Calculated properties

Pd3PtCu4 in P4/mmm, ordering with P4/mmm symmetry, 50% of pairs unlike; HSE06 (remark: doubtful: it includes the strain energy of another functional's geometry); energy relative to the Im-3m ordering 3.205 meV atom⁻¹
Pd4Mg3Al in P4/mmm, ordering with P4/mmm symmetry, 33% of pairs unlike; r2SCAN (remark: doubtful); energy relative to the Im-3m ordering -4.380 meV atom⁻¹
Ni3AgIn4 in P4/mmm, ordering with P4/mmm symmetry, 50% of pairs unlike; LDA (remark: doubtful: it includes the strain energy of another functional's geometry); energy relative to the Im-3m ordering -22.55 meV atom⁻¹